Simulation summary

formula & space group & case & method & remark & result \\
\hline
h-BN & P63/mmc & C on N's site, net spin 0 μB at charge +1 and 1 μB at charge 0 & DD-r²SCAN & such values missed their lab check & relaxation energy in charge state +1, from the equilibrium geometry of charge state 0 0.26 eV; Huang–Rhys factor in charge state +1, starting from the geometry of charge state 0 3.0; effective mode energy in charge state +1, one-dimensional +1/0 configuration coordinate 59 meV; relaxation energy in charge state 0, from the equilibrium geometry of charge state +1 0.28 eV; Huang–Rhys factor in charge state 0, starting from the geometry of charge state +1 3.1; effective mode energy in charge state 0, one-dimensional +1/0 configuration coordinate 64 meV \\
amorphous mixed oxide of indium, gallium and zinc in the atomic proportions 3:1:1 & - & O atom (bonded to 3 In at 2.06 to 2.08 Å), pristine, quenched model 5 & HSE06 on r²SCAN geometries & such values missed their lab check; a learned potential made the glass & ¹⁷O QCC (C_Q) 3.43 MHz \\
amorphous mixed oxide of indium, gallium and zinc in the atomic proportions 2:1:3 & - & O atom (bonded to 4 In at 2.11 to 2.22 Å), pristine, quenched model 7 & r²SCAN & such values missed their lab check; a learned potential made the glass & ¹⁷O QCC (C_Q) 2.20 MHz; electric field gradient asymmetry parameter 0.72 \\
decomposition of adsorbed Ir(Me-amd)(CO)$_{2}$ into Ir(CH$_{3}$NC(CH$_{3}$)NCH$_{2}$)(CO)$_{2}$* plus H* on iridium ((111) facet) preloaded with 7.4 O per square nanometre & - & 1.61 nm² cell, Me-amd: N,N'-dimethylacetamidinate & harmonic transition-state theory on RPBE//rev-vdW-DF2 & may be too fast, as any rise to the separated fragments isn't counted; the reactant is unbound in this method, so this means little & base-10 logarithm of the forward reaction rate constant in s⁻¹ at 200 °C 13.0; base-10 logarithm of the forward reaction rate constant in s⁻¹ at 300 °C 13.1; base-10 logarithm of the forward reaction rate constant in s⁻¹ at 400 °C 13.1 \\